Y at the Hf position (Y_{Hf}) in hafnia (Pca2_1) (net magnetization 1 μB (q = 0), 0 μB (q = -1)) was studied in HSE06 + one-dimensional multiphonon theory (remark: the same atoms are lower as another defect; from an extrapolated curve; near or past the s-wave limit, so it only shows fast capture; such values missed their lab check badly, and real capture can be far faster), where its direct multiphonon capture cross-section at 300 K (hole capture at charge -1) equals 1.1e-13 cm², its direct multiphonon capture cross-section at 150 K (hole capture at charge -1) equals 1.5e-13 cm², its direct multiphonon capture cross-section at 450 K (hole capture at charge -1) equals 8.7e-14 cm², its direct multiphonon capture coefficient at 300 K (hole capture at charge -1) equals 6.7e-07 cm³/s and its activation energy of the capture cross-section near 300 K (hole capture at charge -1) equals -0.01 eV.